{"formula": "Al₆P₄SbAs(010) slab", "sg": "Cm, No. 8", "case": "thickness t = 11.9 Å", "xc": "PBEsol", "average nearest-neighbor distance ⟨d_NN⟩ [angstrom]": 2.381, "distance between the top and bottom atomic planes of the slab [angstrom]": 10.40, "shortest nearest-neighbor distance [angstrom]": 2.330}